Task: estimate the r2SCAN-L result for Au3Ag (space group Pmm2).
Answer: density of states within about 0.2 eV of the Fermi level 0.317 states/eV per atom and mean Fermi velocity 11.05 10⁵ m/s

Task: estimate the r²SCAN result for Be4IrGa (space group F-43m).
Answer: formation energy -0.5 eV per atom

Q: What does r²SCAN give for Ga4N2PAs (space group I-4)?
A: The volume is 16 Å³ per atom.

Q: What does r2SCAN0 give for Cd3S2Se (space group Cmc2_1)?
A: The computed smallest direct gap is 2.921 eV.